{"compound": "CuZn(SeO3)2", "space_group": "P21/c", "method": "r2SCAN+U", "magnetization M [Bohr magnetons per atom]": 0.10}
{"compound": "Ba₉La₂S₁₂", "space_group": "C2/m", "method": "r2SCAN+rVV10 shifted to the HSE06 gap", "absorption threshold for vertical transitions at α = 1 μm⁻¹ [eV]": 3.31, "theoretical offset of the absorption onset above the band gap [eV]": 0.16, "absorption threshold for vertical transitions at α = 10 μm⁻¹ [eV]": 3.50, "α_direct at λ = 589 nm [per μm]": 0.00, "η_max of an ideal 0.5 μm thick solar cell (direct transitions only) [%]": 2.0}
{"compound": "AuBaPd₂", "space_group": "R3̄m", "method": "r2SCAN meta-GGA", "worst-axis resistivity scaling figure of merit ρ_0 × λ [×10⁻¹⁶ Ω m²]": 39.3}
{"compound": "Ca₂Co₂GeN", "space_group": "Immm", "method": "r2SCAN meta-GGA", "minimum cobalt–nitrogen bond distance d_min [angstrom]": 1.75, "minimum cobalt–germanium bond distance d_min [angstrom]": 2.33, "minimum calcium–nitrogen bond distance d_min [angstrom]": 2.54}
{"compound": "Ir₂NiTi", "space_group": "P4/mmm", "method": "r2SCAN meta-GGA", "magnetization M [Bohr magnetons per atom]": 0.00}
{"compound": "AgAu₅Zn₈", "space_group": "I4̄", "method": "r2SCAN meta-GGA", "density of states at the Fermi energy [per eV per atom]": 0.28}
{"compound": "V5GaAl2", "space_group": "I4/mmm", "method": "r2SCAN meta-GGA", "imaginary dielectric function ε_2 (interband only) at 3 eV": 19, "imaginary dielectric function ε_2 (interband only) at 5 eV": 8.4}
{"compound": "AcI₄Na", "space_group": "C2/m", "method": "r2SCAN+rVV10", "distance to the convex hull [meV atom⁻¹]": 89, "cohesion energy [eV atom⁻¹]": 3.43, "density [g/cm3]": 4.75, "energy of formation including the spin-orbit interaction [eV atom⁻¹]": -1.615}
{"compound": "CuLa₂Ru₂", "space_group": "C2/c", "method": "r2SCAN meta-GGA", "L* value": 80, "a* value": 0.00, "CIELAB yellow-blue coordinate b*": -2, "colour coordinate C* (CIELAB)": 2}
{"compound": "Ag₂Se₆TaV₂", "space_group": "C2/m", "method": "r2SCAN meta-GGA", "electron band mass [m_0]": 3.00}
{"compound": "Gd7RuI12", "space_group": "R-3", "method": "r2SCAN+rVV10", "spacing between the uppermost valence band and the next one of like spin [eV]": 0.07}
{"compound": "Fe₉Ge₂Zn", "space_group": "I4/mmm", "method": "r2SCAN meta-GGA", "density of states at the Fermi energy [per eV per atom]": 0.50}
{"compound": "As₄PdRh₃Sr₂", "space_group": "P4̄m2", "method": "r2SCAN meta-GGA", "worst-axis resistivity scaling figure of merit ρ_0 × λ [×10⁻¹⁶ Ω m²]": 36.2}
{"compound": "Mo₇V₃", "space_group": "C2/m", "method": "r2SCAN meta-GGA", "theoretical band gap [eV]": 0.00}
{"compound": "BF₁₅O₃Te₃", "space_group": "P6₃/m", "method": "r2SCAN+rVV10", "enthalpy of formation [eV atom⁻¹]": -2.15}
{"compound": "Nb3SeCl7", "space_group": "P3m1", "method": "r2SCAN+rVV10", "distance to the convex hull [meV atom⁻¹]": 0.0, "cohesion energy [eV atom⁻¹]": 4.54, "density [g/cm3]": 3.99}
{"compound": "NZnZr₃", "space_group": "Cmcm", "method": "r2SCAN meta-GGA", "bulk elastic modulus [GPa]": 141}
{"compound": "In2SnGeP4", "space_group": "Fmm2", "method": "r2SCAN meta-GGA", "modulus of rigidity (G) [GPa]": 32.6, "tensile modulus [GPa]": 82.1, "Poisson's ratio": 0.26, "density [g/cm3]": 4.69, "bulk modulus (K) [GPa]": 51.0, "A_U": 1.4}
{"compound": "Br₅K₃Zn", "space_group": "I4/mcm", "method": "r2SCAN+rVV10", "energy offset between the first and second valence bands [eV]": 0.10}
{"compound": "PrBi2O4Cl", "space_group": "P4/mmm", "method": "r2SCAN meta-GGA", "average Bader volume of Pr [Å³]": 16.3, "average Bader volume of Bi [Å³]": 20.4, "average Bader volume of O [Å³]": 13.8, "average Bader volume of Cl [Å³]": 29.4}
{"compound": "Al₄HgMnSe₈", "space_group": "P4̄", "method": "r2SCAN+rVV10", "atomic volume [Å3/atom]": 25.1}
{"compound": "Ti2WPd", "space_group": "P4/mmm", "method": "r2SCAN meta-GGA", "avg. Bader charge (Ti) [e]": 1.29, "avg. Bader charge (W) [e]": -1.13, "avg. Bader charge (Pd) [e]": -1.45}
{"compound": "NbPdV", "space_group": "P1̄", "method": "r2SCAN meta-GGA", "modulus of rigidity (G) [GPa]": 54.0, "tensile modulus [GPa]": 148, "Poisson's ratio": 0.37, "density [g/cm3]": 9.04, "bulk modulus (K) [GPa]": 194, "A_U": 1.2}
{"compound": "CuO₄Tc", "space_group": "Cmcm", "method": "r2SCAN meta-GGA", "effective mass of electrons along the crystallographic b axis [m_0]": 0.66, "electron mass parallel to the a-axis [m_0]": 0.68, "electron effective mass m_e* along the c direction [m_0]": 1.5}
{"compound": "C₈H₁₀KNO₆S", "space_group": "P1̄", "method": "r2SCAN+rVV10", "elastic constant C45 [GPa]": -0.1, "elastic constant C46 [GPa]": -1.0, "elastic constant C56 [GPa]": 1.1}
{"compound": "LaFeNi2", "space_group": "P63/mmc", "method": "r2SCAN meta-GGA", "L* value": 80, "a* value": -4, "CIELAB yellow-blue coordinate b*": 3, "colour coordinate C* (CIELAB)": 5}
{"compound": "PtRhY₂", "space_group": "Fm3̄m", "method": "r2SCAN meta-GGA", "imaginary dielectric function ε_2 (interband only) at 0.5 eV": 15, "imaginary dielectric function ε_2 (interband only) at 0.75 eV": 29, "imaginary dielectric function ε_2 (interband only) at 1 eV": 22, "imaginary dielectric function ε_2 (interband only) at 1.25 eV": 17, "imaginary dielectric function ε_2 (interband only) at 1.5 eV": 13, "imaginary dielectric function ε_2 (interband only) at 2 eV": 7.6}
{"compound": "Ge₃PdTe₄Y₈", "space_group": "R3̄m", "method": "r2SCAN+rVV10", "worst-axis resistivity scaling figure of merit ρ_0 × λ [×10⁻¹⁶ Ω m²]": 51.4}
{"compound": "KRhBr4", "space_group": "C2/c", "method": "HSE06 hybrid DFT", "theoretical minimum direct energy gap [eV]": 2.93, "theoretical band gap including spin-orbit coupling [eV]": 2.79}
{"compound": "HfMg₂Rh₃", "space_group": "P3̄m1", "method": "r2SCAN meta-GGA", "theoretical band gap [eV]": 0.00}
{"compound": "BiInS₂", "space_group": "R3̄m", "method": "r2SCAN+rVV10", "bulk elastic modulus [GPa]": 42}
{"compound": "B₄Mg₂Rh₅", "space_group": "Fmmm", "method": "r2SCAN meta-GGA", "L* value": 74, "a* value": 4, "CIELAB yellow-blue coordinate b*": 2, "colour coordinate C* (CIELAB)": 4}